DFT results

* trigonal MoNbSe4 (space group P-3m1), under uniaxial strain of +0.75% in the [11-20] direction: rev-vdW-DF2 density of states within about 0.4 eV of the Fermi energy 0.413 states/eV per atom, strain energy E_s 0.460 meV per atom, uniaxial stress (+ tensile, − compressive) 1.038 GPa
* rhombohedral Ge3Bi2Te6 (space group R3m): rVV10 density of states within about 0.4 eV of the Fermi energy 0.243 states/eV per atom
* hexagonal AlAuSc (space group P-62c), under biaxial strain of -0.8% in the (10-10) plane: r2SCAN meta-GGA density of states within about 0.4 eV of the Fermi energy 0.410 states/eV per atom, direction-averaged in-plane stress σ_ip (positive for tension) -1.549 GPa
* Pt3Pd2In (space group Fddd): vdW-DF2 density of states within about 0.4 eV of the Fermi energy 0.828 states/eV per atom